{"formula": "substitutional tantalum (Ta_Hf) near the interface in an amorphous HfO2-on-SiO2 stack, both layers amorphous", "case": "0.1 Å into the amorphous HfO2 from interface 2, at a site bonded to 7 O", "xc": "HISS", "remark": "one site in one model; includes a wider rearrangement of the stack; not converged with the cell's size; the same calculation in HSE06 missed its lab check", "defect level (-1/-3) above E_V of a-HfO2 [eV]": 5.29}
{"formula": "hexagonal La2O3", "sg": "P-3m1", "case": "Ge_La–H_i, charge +1, spin 1/2, about Cs symmetry", "xc": "DD-PBE0 on HSE06 geometries", "remark": "this charge is never the stable one", "spin population summed over all Ge atoms [electrons]": 0.34, "spin population summed over all H atoms [electrons]": 0.10, "spin population summed over all La atoms [electrons]": 0.06, "spin population summed over all O atoms [electrons]": 0.50}
{"formula": "SiH3Cl* → SiH3* + Cl* on the Si-terminated TaSi2(10-12) surface with 7.9 CH3O/nm² preadsorbed", "case": "1.53 nm² cell", "xc": "harmonic transition-state theory on rev-vdW-DF2", "remark": "this method missed its lab check on clean surfaces' barriers; the layer has a lower arrangement that the search missed; the surface itself rearranges; the search may have missed a lower arrangement of the layer; may include a further rebuilding of the surface; any barrier to entering the layer is left out; no saddle, and the path may rise further", "log10 of the reactive sticking coefficient at 300 °C, neglecting site blocking by the layer": -4.8}
{"formula": "free-standing Hf0.5Zr0.5O2 slab (parent phase: polar orthorhombic Pca21, orientation: (111), cation layers: 6)", "case": "polar axis c, Hf and Zr in alternate planes, with 1 × (OH⁻ added on the positive face and H⁺ added on the negative face), doped with 1 Si for Hf per 45 Å² cell, dopants in the outermost cation layer at the polarization's negative face", "xc": "r2SCAN on r2SCAN+rVV10 geometries", "remark": "not checked against measurements; includes a lasting rearrangement of the host", "Si substitution energy referenced to α-cristobalite (taken up) and monoclinic HfO2 (given off) [eV per Si]": 0.781}
{"formula": "CH2 on Rh(111) with 2.5 Me-amd nm⁻² preadsorbed", "case": "1.57 nm² cell, Me-amd: N,N'-dimethylacetamidinate", "xc": "rev-vdW-DF2", "remark": "this method missed its lab check on clean surfaces; the clean surface's cell may differ in width", "change in adsorption energy relative to the clean surface (positive = weaker binding) [eV]": 0.08}
{"formula": "glassy Al3O3N", "case": "reaction Al-O + H2 → Al-H + H-O of one molecule with one Al-O bond, at one 1.78 Å bond picked for a low product, with the attacked Al bonded to 4 O and 1 N, and the leaving O to 3 Al at angles of 131° and 134° to the bond", "xc": "r2SCAN+rVV10", "remark": "a learned potential made the glass; other bonds change too; rough, as the saddle's unstable mode wasn't resolved; the attacked bond doesn't fully break", "ZPE correction to the barrier measured from the separated reactants (free gas and empty glass) [eV]": 0.22}
{"formula": "amorphous InGaZnO_x (In/Ga/Zn molar ratio 5/1/6)", "case": "O atom (bonded to 1 Ga and 2 Zn; 3.32 Å from the defect) at interstitial H (charge +1; as a hydroxyl; nearest metals Zn at 2.4 Å, Ga at 2.5 Å, In at 2.7 Å, In at 2.7 Å and In at 3.0 Å)", "xc": "HSE06 on r2SCAN geometries", "remark": "such values missed their lab check; a learned potential made the glass; includes a lasting rearrangement of the glass", "¹⁷O C_Q [MHz]": 4.83}
{"formula": "TiSi", "sg": "Pnma", "case": "Pt diffusion via vacancies, on Si's site, paired with a vacancy of Si, axes b < c < a", "xc": "DFT-r2SCAN", "remark": "not checked against measurements", "E_b(solute–vacancy), with E_b > 0 for attraction [eV]": 0.31}
{"formula": "anatase-phase TiO2 (space group I41/amd) with 6.25% of the Ti atoms replaced by Ta (1.8×10²¹ cm⁻³)", "case": "periodic array of neutral dopants, at the undoped r2SCAN lattice, no spin-orbit coupling", "xc": "LAK on r2SCAN geometries", "remark": "not checked against measurements", "Fermi-surface band velocity as a fraction of the undoped band's, corrected for folding by the dopant superlattice": 1.01, "spectral weight retained by the unfolded band at E_F [%]": 99, "contribution of tantalum orbitals to the band on the Fermi surface (FS) [%]": 2.4, "contribution of the replaced host atom to the band at the Fermi surface before doping [%]": 6.0}
{"formula": "LaCu2Si2", "sg": "I4/mmm", "case": "averaged over orientations, single crystal with fully diffuse surfaces", "xc": "RPBE + a Boltzmann size-effect model", "remark": "not checked against measurements; its bulk resistivity comes from a calculation that missed its lab check", "295 K resistivity of a square nanowire, 5 nm × 5 nm cross-section [uOhm cm]": 43.7, "295 K resistivity of a square nanowire, 10 nm × 10 nm cross-section [uOhm cm]": 27.9, "295 K resistivity of a square nanowire, 20 nm × 20 nm cross-section [uOhm cm]": 19.9, "295 K resistivity of a square nanowire, 50 nm × 50 nm cross-section [uOhm cm]": 15.2}
{"formula": "the aqueous equilibrium [Fe(H2O)6]³⁺ + C5H7NO4²⁻ ⇌ [Fe(C5H8NO4)(OH)(H2O)3]⁺ + 2 H2O", "case": "ligand, in any protonation state: L-glutamate", "xc": "PBE0-D3(BJ)/SMD//B3LYP-D4 with no outer waters", "remark": "the same calculation in ωB97M-V/SMD missed its lab check; the method's mean absolute error on like measurements is 10.0 log units", "log10 of the association constant at 25 °C": 35.6}
{"formula": "gas-phase reaction AlMe2(SiH3) → AlMe2 + SiH3", "xc": "a collision-limit estimate on PBE0-D3(BJ)", "remark": "not checked against measurements", "upper-limit estimate of log10(k_∞ / s⁻¹) at T = 200 °C": -13.9, "upper-limit estimate of log10(k_∞ / s⁻¹) at T = 300 °C": -8.4, "upper-limit estimate of log10(k_∞ / s⁻¹) at T = 400 °C": -4.6}
{"formula": "corundum (Al2O3)", "case": "Zn_Al–H_i, net spin 2 μB at charge +2 and 1 μB at charge +1", "xc": "DFT-r2SCAN", "remark": "it has rearranged away from the named sites; one charge would lose its carrier to a band; from an extrapolated curve; such values missed their lab check", "Franck–Condon relaxation energy in charge state +2 after a vertical transition from charge state +1 [eV]": 0.52}
{"formula": "amorphous gallium zinc oxide with an atomic Ga:Zn ratio of 1:2", "case": "O atom (bonded to 1 Ga and 2 Zn at 1.87 to 1.92 Å), defect-free, quenched sample 5", "xc": "DFT-r2SCAN", "remark": "such values missed their lab check; a learned potential made the glass", "¹⁷O C_Q [MHz]": 4.67, "η (EFG)": 0.32}
{"formula": "SnF4(001)", "case": "reaction SnH2* + F* + SiH4(g) → SnH3* + SiH3F(g) at a top Sn atom (originally bonded to 6 F), 1.65 nm² cell", "xc": "HSE06-D3(BJ)//r2SCAN+rVV10", "remark": "not checked against measurements; a state may be metastable", "energy change on ligand uptake [eV]": 0.00}
{"formula": "the gas-phase ligand exchange ScBr3 + Ga(CH3)3 → Sc(CH3)Br2 + Ga(CH3)2Br", "xc": "collision-limit rate theory on CCSD(T)//ωB97X-D3(BJ)", "remark": "not checked against measurements; no saddle was found, and the real rate may be far lower", "common logarithm of an upper bound on the second-order rate coefficient in cm³ molecule⁻¹ s⁻¹ at 100 °C in the infinite-pressure limit": -17.2, "common logarithm of an upper bound on the second-order rate coefficient in cm³ molecule⁻¹ s⁻¹ at 200 °C in the infinite-pressure limit": -15.2, "common logarithm of an upper bound on the second-order rate coefficient in cm³ molecule⁻¹ s⁻¹ at 300 °C in the infinite-pressure limit": -13.9, "common logarithm of an upper bound on the second-order rate coefficient in cm³ molecule⁻¹ s⁻¹ at 400 °C in the infinite-pressure limit": -13.0}
{"formula": "activated complex through which H2S oxidatively adds to Ni(CO)3 in the gas phase to yield NiH(SH)(CO)3", "case": "singlet path", "xc": "ωB97X-D3(BJ)", "breaking S–H bond length [angstrom]": 3.02, "Mayer bond order of the scissile sulfur–hydrogen bond": 0.00, "length of the forming Ni–S bond [angstrom]": 2.34, "Mayer's bond order for the nascent nickel-sulfur bond": 0.71, "length of the forming Ni–H bond [angstrom]": 1.45, "Mayer's bond order for the nascent nickel-hydrogen bond": 0.74}
{"formula": "amorphous Ga-Zn oxide (Ga:Zn = 1:1)", "case": "Ga atom (with a share of the trapped electrons; neighbours O at 1.87, 1.93 and 1.98 Å; nearest metal Ga at 2.47 Å; 1.66 Å from the defect) at an O vacancy holding one H (charge -1; as H on metal; the missing O was bonded to 2 Ga and 2 Zn; nearest metals Ga at 1.1 Å, Ga at 1.7 Å, Zn at 2.3 Å, Zn at 2.4 Å and Zn at 3.5 Å)", "xc": "r2SCAN ΔSCF", "remark": "not checked against measurements; a learned potential made the glass; metals trap two of the electrons; without the cell's charged background, about 0.2 eV higher per unit of positive charge", "Ga 2p core-level binding energy shift relative to the Ga average in the defect-free film [eV]": -0.34}
{"formula": "beta-Si3N4", "case": "C_N–Ge_Si, in its lowest form at each charge", "xc": "DFT-HSE06", "remark": "not checked against measurements", "(+/0) thermodynamic transition level above the valence band edge [eV]": 1.22, "pressure derivative of the (+1/0) level position above the valence-band maximum [meV/GPa]": 18, "pressure dependence of the (+1/0) level depth below E_C, d(E_C − E_T)/dP [meV/GPa]": -4}
{"formula": "the reaction HfCpCl3* + H* → HfCpCl2* + HCl* on Hf/N-terminated HfN(100)", "xc": "harmonic transition-state theory on RPBE//rev-vdW-DF2", "remark": "freeing the products takes more than this barrier; only an estimate, as no saddle converged; a reactant or product has no intact minimum", "log10 of the forward rate constant in s⁻¹ at 200 °C, per site at unit coverages": -16.4, "log10 of the forward rate constant in s⁻¹ at 300 °C, per site at unit coverages": -11.1, "log10 of the forward rate constant in s⁻¹ at 400 °C, per site at unit coverages": -7.4}
{"formula": "uncovered, distorted (100) face of TaN in its cubic phase", "case": "F atom (bonded to Ta of the surface) of reacted CF (split into C (on N and Ta) and F (on Ta)), coverage 0.65 per nm²", "xc": "r2SCAN on r2SCAN+rVV10 geometries", "remark": "the thin slab distorts; the surface is metastable, as it has a lower form; other products may be lower", "F Bader charge (ground state) [e]": -0.70, "final-state partial charge on F from Bader analysis, including the charge of the core hole [e]": 0.00, "gain in QTAIM electron population of the adsorbate due to the core hole (exaggerates the charge transfer)": 0.32}
{"formula": "WPt2", "sg": "Immm", "xc": "TASK", "remark": "not checked against measurements", "ballistic-limit conductance per cross-sectional area, current crossing the (111) plane [×10¹⁵ S/m²]": 1.03, "orientation-averaged ballistic conductance per unit area [×10¹⁵ S/m²]": 0.842}
{"formula": "diamond cubic Si", "sg": "Fd-3m", "case": "Au on Si's site next to Bi on Si's site, in its lowest form at each charge", "xc": "DFT-HSE06", "defect relaxation volume in charge state -1 at E_F = E_VBM [Å^3]": 18.7, "relaxation volume of the defect with charge -1, electron chemical potential at the CBM [Å^3]": 21.5, "lower bound over defect orientations of the formation energy change per unit tensile biaxial strain in the (001) plane, charge -1, Fermi level at VBM [meV/%]": -182, "max. slope of formation energy vs. (001) biaxial tensile strain across orientational variants of the defect, q = -1, E_F = VBM [meV/%]": -125, "dE_f/dε for uniaxial stress ∥ [110] (ε > 0 in tension, q = -1, E_F = E_VBM, min. over orientations) [meV/%]": -115, "max ∂E_form/∂ε for [110] uniaxial stress, tension positive, maximum taken over orientations, charge state q = -1, ε_F = VBM [meV/%]": -35}
{"formula": "amorphous In-Ga oxide (In:Ga = 1:2)", "case": "O atom (neighbours Ga at 1.90 Å (which has 4 O), Ga at 2.02 Å (5 O), In at 2.04 Å (4 O); 3.97 Å from the defect) at an O vacancy (charge +2; the missing O was bonded to 3 Ga; nearest metals Ga at 2.1 Å, Ga at 2.4 Å, Ga at 2.5 Å, In at 3.2 Å and Ga at 3.3 Å)", "xc": "LAK with a full core hole on r2SCAN geometries", "remark": "such values missed their lab check; a learned potential made the glass", "O K-edge XANES onset shift (same atom, with defect minus without) [eV]": -0.28, "shift of the intensity-weighted mean energy of the O K-edge absorption vs. the same atom with the defect absent [eV]": -0.09}